Within r²SCAN+SOC, Hf2PdPt3Au2 (C222) (remark: doubtful: it includes the strain energy of another functional's geometry) is found to have a ΔH_mix relative to HfPd2Au (I4/mmm) and HfPt2Au (I4/mmm) of -9.086 meV/atom.